Calculated properties

Rb2Zn5As4 [Cmcm, No. 63] by r2SCAN meta-GGA => bulk modulus 51 GPa